First-principles data

V₂TeO₇ (Pca2₁) by HSE06 → theoretical least direct gap 3.88 eV, theoretical band gap with spin-orbit coupling 3.74 eV
Ga₃V₅O₁₂ (I2₁2₁2₁) by r²SCAN+U → largest atomic moment 1.50 μB, magnetisation 0.00 T, lead of parallel spins over the best other order -77 meV per magnetic atom
NaSnN (P3m1) by r²SCAN+rVV10 → energy of formation -0.23 eV per atom
SnGe₉ (I-4) by r2SCAN → energy of formation 0.01 eV per atom
SrCu₂SiO₄ (I-42m) by r2SCAN → volume 11.9 Å³ per atom
KAgS (Cmcm) by r²SCAN+rVV10 → volume 25.7 Å³ per atom
MnRuIrSn (P4₂/mmc) by r2SCAN → volume 15.2 Å³ per atom
Li5AlHF7 (P213) by r2SCAN → energy of formation -2.99 eV per atom
VW (Fd-3m), (221) slab by PBEsol → surface energy 3.43 J/m²
FeNi₂Si₃ (P-3m1) by r2SCAN → density 6.59 g/cm³, energy above competing phases 184 meV/atom, cohesive energy 4.90 eV/atom, states at Fermi level 0.20 per eV per atom
Na₃Li₂Cu₅O₆F₂ (P2₁/m) by r2SCAN → bulk modulus 54 GPa
BeSiP₂ (Cmmm) by r2SCAN → theoretical band gap 1.10 eV
InGaO₃ (Pna2₁), (120) slab by r2SCAN → surface energy 1.32 J/m²
ScRe₄Si₂ (P4₂/mnm) by PBEsol → density 13.10 g/cm³, energy above competing phases -16 meV/atom, states at Fermi level 0.50 per eV per atom
In₄Al₄Se₃S₅ (Cc) by r2SCAN → volume 26.9 Å³ per atom
SrIrSi₄ (Pmma), (201) slab by PBEsol → work function 3.21 eV